DFT results

DFT (r2SCAN) gives L10 CoPt (2 0 1) a surface energy σ of 2.04 J m-2.